When the reaction O-H* + HfCpCl3 → O-Hf(C5H5)Cl2* + HCl (HfCpCl3 = trichloro(cyclopentadienyl)hafnium) at a full inhibitor layer of bis(dimethylamino)dimethylsilane (bound by SiMe2(NMe2)2 + H* → SiC4H12N* + C2H7N; 1.7 per nm²) on amorphous HfO2 with 6.7 OH per nm² (1.19 nm² cell, gas at 10 Pa) is calculated with transition-state theory on r2SCAN+rVV10 (remark: not checked against measurements; from a constrained structure, not a true saddle; one patch of a glass that a learned potential made; the top may be a constrained point on the way into the layer; with estimated vibrations), the Arrhenius activation energy for reaction from the adsorbed state (250 °C) is 0.24 eV and the lg(A/s⁻¹) for the forward reaction of the adsorbed reactant, T = 250 °C is 12.0. We ran transition-state theory on optB88-vdW//r2SCAN+rVV10 on the reaction Ru(acac)3 → C15H20O6Ru* + H* (by C-H scission; Ru(acac)3 = tris(acetylacetonato)ruthenium) on clean Pt(111) surface (10 Pa gas pressure, 1.67 nm² cell) (remark: r2SCAN+rVV10 missed its lab check on sticking probabilities; its electronic state is in doubt; the adsorbed molecule has a nearly broken bond) and found that its Arrhenius activation energy for reaction from the adsorbed state (250 °C) is 1.29 eV and its log k (base 10, k in s⁻¹) for the surface reaction from the adsorbed state at 250 °C is -0.7. When the reaction O-H* + Ru(tmm)(CO)3 → O-Ru(CO)3(tmm·H)* (Ru(tmm)(CO)3 = tricarbonyl(trimethylenemethane)ruthenium) at a full inhibitor layer of (3-aminopropyl)triethoxysilane (bound by APTES + H* → SiC7H18NO2* + C2H6O; 0.7 per nm²) on methylated amorphous SiO2 (a model of SiOCH), with 2.8 Si-CH3 and 1.4 OH per nm² (1.45 nm² cell, gas at 10 Pa) is calculated with transition-state theory on ωB97M-V//r2SCAN+rVV10 (remark: not checked against measurements; one patch of a glass that a learned potential made; the slab may have a lower form; with estimated vibrations), the Arrhenius activation energy for reaction from the adsorbed state (250 °C) is 1.76 eV, the log k (base 10, k in s⁻¹) for the surface reaction from the adsorbed state at 250 °C is -3.9, the log10 k<sub>r</sub> (reverse reaction, k<sub>r</sub> in s⁻¹) at 250 °C is 1.0 and the log10 of the one-way (forward) rate per site in s⁻¹ at 250 °C, with no reverse reaction is -11.4. When the reaction [C4H9S]* + Co(CO)3(NO) → [C4H9S]Co(CO)2(NO)* + CO at a full inhibitor layer of butanethiol (bound by BuSH → C4H9S* + ½ H2; 6.1 per nm²), less one molecule per cell, on clean Cu(111) surface (10 Pa gas pressure, 1.48 nm² cell) is calculated with transition-state theory on optB88-vdW//r2SCAN+rVV10 (remark: not checked against measurements; the top may be a constrained point on the way into the layer; with estimated vibrations), the Arrhenius activation energy for reaction from the adsorbed state (250 °C) is 1.54 eV, the log k (base 10, k in s⁻¹) for the surface reaction from the adsorbed state at 250 °C is -2.3, the log10 k<sub>r</sub> (reverse reaction, k<sub>r</sub> in s⁻¹) at 250 °C is 12.8 and the decadic logarithm of the reaction probability per incident molecule at 250 °C is -13.9. When the reaction C8H18O3P* + H2O → OctPO3H2 + OH* at a full inhibitor layer of octylphosphonic acid (bound by OctPO3H2 + NH2* → PC8H18O3* + NH3; 4.3 per nm²) on amorphous Si<sub>3</sub>N<sub>4</sub> surface with 4.3 NH<sub>2</sub> nm⁻² and 4.3 NH nm⁻² (10 Pa gas pressure, 1.16 nm² cell) is calculated with transition-state theory on r2SCAN+rVV10 (remark: this method missed its lab check on layers' densities and losses; its edge-sharing tetrahedra may be unusually reactive; one patch of a glass that a learned potential made; the slab has a lower form), the Arrhenius activation energy for reaction from the adsorbed state (250 °C) is 1.18 eV, the lg(A/s⁻¹) for the forward reaction of the adsorbed reactant, T = 250 °C is 13.3, the log k (base 10, k in s⁻¹) for the surface reaction from the adsorbed state at 250 °C is 1.9, the log10 k<sub>r</sub> (reverse reaction, k<sub>r</sub> in s⁻¹) at 250 °C is 3.4, the E<sub>A</sub> (Arrhenius) for volatile product desorption at 250 °C is 1.93 eV and the log10 of the pre-exponential factor for product desorption in s⁻¹ at 250 °C is 21.9. When the reaction [C4H9O3P]H* + MoF6 → [C4H9O3P]MoF5* + HF at a full inhibitor layer of butylphosphonic acid (bound by BuPO3H2 → PC4H10O3* + ½ H2; 5.4 per nm²), less one molecule per cell, on clean W(110) surface (10 Pa gas pressure, 1.48 nm² cell) is calculated with transition-state theory on r2SCAN+rVV10 (remark: not checked against measurements; a higher saddle may lie on the way; an unconfirmed saddle; the reference layer relaxed to a lower form; with estimated vibrations), the Arrhenius activation energy for reaction from the adsorbed state (400 °C) is 0.87 eV, the lg(A/s⁻¹) for the forward reaction of the adsorbed reactant, T = 400 °C is 13.2, the log k (base 10, k in s⁻¹) for the surface reaction from the adsorbed state at 400 °C is 6.7 and the decadic logarithm of the reaction probability per incident molecule at 400 °C is 0.0. When the reaction Cu(hfac)2 → C10HCuF12O4* + H* (by C-H scission; Cu(hfac)2 = bis(hexafluoroacetylacetonato)copper) on clean Ru(0001) surface (10 Pa gas pressure, 1.57 nm² cell) is calculated with transition-state theory on rev-vdW-DF2//r2SCAN+rVV10 (remark: this method missed its lab check on sticking probabilities; crowded by its periodic images; the adsorbed molecule has a nearly broken bond), the Arrhenius activation energy for reaction from the adsorbed state (250 °C) is 1.29 eV and the log k (base 10, k in s⁻¹) for the surface reaction from the adsorbed state at 250 °C is 1.0. When the reaction Ru(EtCp)* + H2 → RuH* + EtCpH on amorphous WO3 with 4.1 OH per nm² (a model of tungsten's native oxide), carrying the product of O-H* + Ru(EtCp)(dmpd) → O-Ru(EtCp)* + Hdmpd (1.46 nm² cell, gas at 10 Pa) is calculated with transition-state theory on r2SCAN+rVV10 (remark: not checked against measurements; a lower path may exist; one patch of a glass that a learned potential made; the precursor's own reaction is doubtful; with estimated vibrations), the Arrhenius activation energy for reaction from the adsorbed state (250 °C) is 1.14 eV, the lg(A/s⁻¹) for the forward reaction of the adsorbed reactant, T = 250 °C is 13.1, the log k (base 10, k in s⁻¹) for the surface reaction from the adsorbed state at 250 °C is 2.1, the log10 k<sub>r</sub> (reverse reaction, k<sub>r</sub> in s⁻¹) at 250 °C is 7.4 and the log10 of the one-way (forward) rate per site in s⁻¹ at 250 °C, with no reverse reaction is -4.5.